Calculated properties

Compound  Space group  System  Functional  Remark  Result
rhombohedral Co3NiSi4 (cobalt nickel silicide)  R3, no. 146  uniaxially strained by -1.5% along [1-100]  DFT-PBE  -  DOS near E_F (about ±0.2 eV) 0.403 states/eV per atom; E_strain 2.294 meV atom⁻¹; longitudinal stress in uniaxial tension (+) or compression (−) -4.451 GPa
tetragonal Ba2ZrVO6 (barium zirconium vanadium oxide)  I4/mmm, no. 139  -  PBE+U  -  ΔH_f -3.31 eV/atom
monoclinic GaAl7As4Sb4  Cm, no. 8  +3% (100) biaxial strain  PET-MAD-S 1.6 (machine-learned potential)  -  mean atomic volume 27.3 Å³/atom
SrMnO3  P63/mmc  no spin  DFT-PBE  -  mean atomic volume 12.2 Å³/atom
monoclinic ordered Ge1.5Si1.5N4  C2, no. 5  -  PET-OMat-S (machine-learned potential)  -  wavenumber of the lowest-lying optical phonon at the Brillouin zone centre (negative if imaginary) 180.6 cm-1
orthorhombic PdCuNiSn intermetallic  Pmm2, no. 25  -  PET-OMat-S (machine-learned potential)  -  VRH shear modulus G 36.21 GPa; polycrystalline Young's modulus (Hill) 100.0 GPa; Poisson's ratio (Hill) 0.381; isotropic aggregate V_P 4.379 km/s; polycrystalline shear wave velocity 1.919 km/s; Debye temperature derived from elastic moduli 263.5 K
rhombohedral In2GaAlO6 (indium gallium aluminum oxide)  R3, no. 146  +3% (11-20) biaxial strain  DFT-PBEsol  -  mean atomic volume 11.2 Å³/atom
monoclinic Pb3SnTi2O9 (lead tin titanium oxide)  Cm, no. 8  uniaxially strained by +0.5% along [010]  DFT (LDA)  doubtful: the cell may not be fully relaxed  harmonic average of the effective mass of holes over crystal directions 0.590 m₀; E_strain 0.233 meV atom⁻¹; longitudinal stress in uniaxial tension (+) or compression (−) 1.151 GPa